HSE06@PBE gives Ga₂AsP [P3m1, trigonal] a theoretical band gap of 1.72 eV. In the lab, GaP0.5As0.5 (alloy, F-43m) shows a band gap of 2.05 eV. rSCAN gives Pb₂PdO₃ [Immm, orthorhombic] a theoretical band gap of 0.00 eV. AM05+SOC gives rock salt sodium fluoride a theoretical band gap of 6.35 eV. Experiment gives it a band gap of 11.5 eV (approximate value). DFT (r2SCAN) gives α-pentatantalum trisilicide [I4/mcm, tetragonal] (-0.5% biaxial strain in the (110) plane) a theoretical band gap of 0.00 eV. As measured, unstrained Ta5Si3 (I4/mcm) has a band gap of 0 eV (metallic, no gap).